With r²SCAN+rVV10, we obtain for the reaction O-H* + SiH3(NSi2H6) → O-SiH2(NSi2H6)* + H2 on methylated amorphous SiO2 (a model of SiOCH), with 2.8 Si-CH3 and 1.4 OH per nm² (1.45 nm² cell) (remark: this method missed its lab check on barriers; one patch of a glass that a learned potential made; the slab may have a lower form) a reaction barrier from the adsorbed state of 1.42 eV and an ETS relative to the separated reactants of 0.89 eV.
Calculations on the etch step (*Si)3Si(CH3) + H2O(g) → (*Si)3Si(OH) + CH4(g) (H2O replacing CH3) on Si(111), with one CH3 on each top Si atom (surface unit cell of 1.15 nm²) with HSE06-D3(BJ)//r²SCAN+rVV10 (remark: r2SCAN+rVV10 missed its lab check on barriers) yield an energy barrier from the adsorbed state of 2.85 eV, a transition state energy with respect to the separated reactants of 2.75 eV, a barrier for the reverse step, starting from the adsorbed products of 3.69 eV and an effective barrier including desorption, defined as the largest rise from any state to a later state of 2.85 eV.
With RPBE//r²SCAN+rVV10, we obtain for the reaction H* + H* → H2(g) (recombinative desorption) at neighbouring atoms of two dimers in one row (Ge-H and Ge-H) on clean Si(001)-(2×1) apart from the reaction site (surface cell area 2.36 nm²) (remark: r2SCAN+rVV10 missed its lab check on barriers; a state with two lone dangling bonds may have a lower, spin-polarized form) a ΔE‡ of 1.45 eV and a ΔE‡_rev (adsorbed products) of 0.90 eV.
With ωB97M-V//r²SCAN+rVV10, we obtain for the reaction O-SiMe3* + NH3 → O-H* + SiMe3(NH2) (inhibitor's displacement; following O-H* + SiMe3(NMe2) → O-SiMe3* + HNMe2; the grafted Si is bonded to one O of the surface) on α-Al2O3(0001), hydroxylated, 15.3 bridging OH groups/nm² (surface cell area 1.37 nm²) (remark: not checked against measurements) an energy barrier measured from the adsorbed state of 2.36 eV, an ETS relative to separated reactants of 1.88 eV and a ΔE‡_rev (adsorbed products) of 1.92 eV.
With rev-vdW-DF2//r²SCAN+rVV10, we obtain for the reaction N-H* + MoOF4 → N-MoF4(OH)* on amorphous Si3N4 film surface with NH2 and NH site densities of 4.3 and 4.3 nm⁻², respectively (1.16 nm² surface unit cell) (remark: r2SCAN+rVV10 missed its lab check on barriers; a higher saddle may lie on the way; an electron probably moves on adsorption; its edge-sharing tetrahedra may be unusually reactive; one patch of a glass that a learned potential made; the saddle may be that of another motion; the slab has a lower form) a reaction barrier from the adsorbed state of 1.24 eV.